{"formula": "Cl6Cs4Pb", "sg": "#167", "case": "(11-20) in-plane biaxial strain of -2.4%, no out-of-plane cell relaxation", "xc": "DFT (PBE)", "strain energy [meV per atom]": 5.629, "average of the two in-plane principal stresses (tension taken as positive) [GPa]": -0.824}
{"formula": "BaO6SrTiZr", "sg": "#216", "case": "under biaxial strain of -0.8% in the (001) plane", "xc": "DFT (PBEsol)", "strain energy [meV per atom]": 2.085, "average of the two in-plane principal stresses (tension taken as positive) [GPa]": -3.099}
{"formula": "La3AlC", "sg": "Pm-3m", "case": "+3% biaxial strain in the (001) plane", "xc": "PET-MAD-S 1.6 (machine-learned potential)", "strain energy [meV per atom]": 20.53, "average of the two in-plane principal stresses (tension taken as positive) [GPa]": 3.715}
{"formula": "MgO2Sn", "sg": "#74", "case": "ε_[010] = +1.5%, uniaxial", "xc": "SevenNet-l3i5+D3(BJ) (machine-learned potential)", "strain energy [meV per atom]": 2.046, "uniaxial stress σ (positive in tension) [GPa]": 2.632}
{"formula": "B2AsSb", "sg": "R3m", "case": "+2% uniaxial strain along [0001]", "xc": "MACE-MPA-0+D3(BJ) (machine-learned potential)", "strain energy [meV per atom]": 3.805, "uniaxial stress σ (positive in tension) [GPa]": 3.856}
{"formula": "In2AlGaO6", "sg": "R3", "case": "+2% biaxial strain in the (0001) plane", "xc": "DFT (PBEsol)", "strain energy [meV per atom]": 10.49, "average of the two in-plane principal stresses (tension taken as positive) [GPa]": 7.996}
{"formula": "Al5Mo", "sg": "#182", "case": "uniaxial ε_[0001] = +2%, ε_⊥ = 0", "xc": "EAM (force field)", "strain energy [meV per atom]": 2.078, "uniaxial stress σ (positive in tension) [GPa]": 1.897}
{"formula": "GePb2S3", "sg": "#164", "case": "under biaxial strain of +1.2% in the (0001) plane", "xc": "DFT (PBE)", "strain energy [meV per atom]": 1.876, "average of the two in-plane principal stresses (tension taken as positive) [GPa]": 1.021}
{"formula": "ordered Sn0.375Si0.125Ge0.5", "sg": "#8", "case": "under biaxial strain of -1% in the (001) plane", "xc": "GFN1-xTB (tight binding)", "strain energy [meV per atom]": 1.523, "average of the two in-plane principal stresses (tension taken as positive) [GPa]": -0.917}
{"formula": "ordered Sn0.5Ge2.5N4", "sg": "#6", "case": "shear strain of +5.4% between the [001] and [010] directions", "xc": "PET-OMAD-S (machine-learned potential)", "strain energy [meV per atom]": 6.593, "σ_shear [GPa]": 3.076}
{"formula": "NbW6", "sg": "#12", "case": "under biaxial strain of +1% in the (001) plane", "xc": "GFN1-xTB (tight binding)", "strain energy [meV per atom]": 6.241, "average of the two in-plane principal stresses (tension taken as positive) [GPa]": 5.768}
{"formula": "C4NbTi3", "sg": "#215", "case": "ε_[110] = +2%, uniaxial", "xc": "SevenNet-l3i5 (machine-learned potential)", "strain energy [meV per atom]": 2.148, "uniaxial stress σ (positive in tension) [GPa]": 2.523}
{"formula": "Cd8Se5Te3", "sg": "P3m1", "case": "-3% biaxial strain in the (0001) plane", "xc": "DFT (PBEsol)", "remark": "doubtful", "strain energy [meV per atom]": 14.13}
{"formula": "AsB3P2", "sg": "#119", "case": "ε_[100] = -1%, uniaxial", "xc": "MACE-MPA-0+D3(BJ) (machine-learned potential)", "strain energy [meV per atom]": 0.913, "uniaxial stress σ (positive in tension) [GPa]": -2.430}
{"formula": "Cu2GaInO4", "sg": "#164", "case": "ε_[1-100] = -1.2%, uniaxial", "xc": "DFT (PBEsol)", "strain energy [meV per atom]": 0.878, "uniaxial stress σ (positive in tension) [GPa]": -1.683}
{"formula": "Nb2O5", "sg": "Pmmn", "case": "-1% biaxial strain in the (010) plane", "xc": "DFT (PBEsol)", "strain energy [meV per atom]": 2.539, "average of the two in-plane principal stresses (tension taken as positive) [GPa]": -2.707}
{"formula": "Se4SnTi", "case": "2D form, biaxial strain ε_∥ = +0.8%", "xc": "SevenNet-l3i5 (machine-learned potential)", "strain energy [meV per atom]": 0.969, "average in-plane stress (tensile positive) [N/m]": 0.464}
{"formula": "alpha-OTi", "case": "under biaxial strain of -1% in the (001) plane", "xc": "PET-MAD-S 1.6 (machine-learned potential)", "strain energy [meV per atom]": 2.836, "average of the two in-plane principal stresses (tension taken as positive) [GPa]": -4.295}
{"formula": "CrNSiTi", "sg": "#160", "case": "under biaxial strain of -1% in the (0001) plane", "xc": "MACE-MPA-0 (machine-learned potential)", "strain energy [meV per atom]": 1.646, "average of the two in-plane principal stresses (tension taken as positive) [GPa]": -2.293}
{"formula": "AlGa2InN3P", "sg": "#6", "case": "(001) in-plane biaxial strain of -3%, no out-of-plane cell relaxation", "xc": "DFT (r2SCAN)", "strain energy [meV per atom]": 29.56, "average of the two in-plane principal stresses (tension taken as positive) [GPa]": -11.79}
{"formula": "PtSSe", "case": "sheet, -2% biaxial strain in its plane", "xc": "GFN1-xTB (tight binding)", "strain energy [meV per atom]": 6.932, "average in-plane stress (tensile positive) [N/m]": -1.470}
{"formula": "Al2CGeMg", "sg": "#156", "case": "ε_[0001] = +1.2%, uniaxial", "xc": "PET-OMat-S (machine-learned potential)", "strain energy [meV per atom]": 0.448, "uniaxial stress σ (positive in tension) [GPa]": 0.813}
{"formula": "CGePb2", "sg": "#115", "case": "shear strain of +2.25% between the [001] and [100] directions", "xc": "PET-OMat-S (machine-learned potential)", "strain energy [meV per atom]": 1.066, "σ_shear [GPa]": 0.588}
{"formula": "RuCo5", "sg": "Amm2", "case": "+3% biaxial strain in the (100) plane", "xc": "DFT (PBEsol)", "remark": "doubtful", "strain energy [meV per atom]": 27.98}
{"formula": "wurtzite OZn", "sg": "#186", "case": "ε_[0001] = +2.4%, uniaxial", "xc": "DFT (PBE)", "strain energy [meV per atom]": 3.089, "uniaxial stress σ (positive in tension) [GPa]": 3.647}
{"formula": "CoGe2Ni3Si2", "sg": "#6", "case": "(010) in-plane biaxial strain of +1.6%, no out-of-plane cell relaxation", "xc": "PET-OMat-S (machine-learned potential)", "strain energy [meV per atom]": 6.721, "average of the two in-plane principal stresses (tension taken as positive) [GPa]": 5.092}
{"formula": "monoclinic Ga2O3", "case": "ε_[100] = +4.5%, uniaxial", "xc": "DFT (PBEsol)", "strain energy [meV per atom]": 8.935, "uniaxial stress σ (positive in tension) [GPa]": 6.244}
{"formula": "Pb7S4Se3", "sg": "#166", "case": "ε_[11-20] = -3%, uniaxial", "xc": "DFT (PBEsol)", "strain energy [meV per atom]": 4.691, "uniaxial stress σ (positive in tension) [GPa]": -1.850}
{"formula": "CdPb3S6Sn2", "sg": "#65", "case": "under biaxial strain of -0.75% in the (100) plane", "xc": "DFT (r2SCAN)", "strain energy [meV per atom]": 1.436, "average of the two in-plane principal stresses (tension taken as positive) [GPa]": -1.146}
{"formula": "GeSb2Te4", "sg": "#166", "case": "under biaxial strain of -0.5% in the (0001) plane", "xc": "DFT (PBEsol)", "strain energy [meV per atom]": 0.277, "average of the two in-plane principal stresses (tension taken as positive) [GPa]": -0.322}
{"formula": "Ga4SSe2Te", "sg": "#156", "case": "(0001) in-plane biaxial strain of -3.6%, no out-of-plane cell relaxation", "xc": "DFT-LDA", "strain energy [meV per atom]": 27.03, "average of the two in-plane principal stresses (tension taken as positive) [GPa]": -5.468}
{"formula": "Li2In3Sn2Pb", "sg": "Pmmm", "case": "+1.5% biaxial strain in the (001) plane", "xc": "PW91", "remark": "doubtful: it includes the strain energy of another functional's geometry", "strain energy [meV per atom]": 0.815}